Computed values

crystal, system, functional, remark, spin-up areal resistance [fΩ m²], spin-down specific resistance [fΩ m²]
Mn at the Σ9 (114)[1-10] symmetric tilt boundary in body-centred cubic Mo, "substitutional at Mo site, 1.19 solute atoms/nm²", r2SCAN + Landauer transport, this method missed its lab check on pure metals' clean boundaries; what a magnetic solute adds depends strongly on the functional; the functionals differ on the solute's moment; may not be converged, 1.85, 1.72
the B20 CoSi(001) / 15.6 O atoms per nm² / B20 CoSi(001) junction, "listed from the bottom up, close-packed rows parallel", LDA + Landauer transport, "the same calculation in r2SCAN missed its lab check on sharp joins of pure metals; an idealized interface; sensitive to the cell, as the crystal has few channels; may not be converged; its magnetic state is unsure; a lower structure may exist", 168, 271
Mn at the Σ9 (221)[1-10] symmetric tilt grain boundary in fcc Cu, "substituting for Cu, 5.21 solute atoms per nm²", r2SCAN + Landauer transport, this method missed its lab check on pure metals' clean boundaries; what a magnetic solute adds depends strongly on the functional; may not be converged, 0.482, 0.937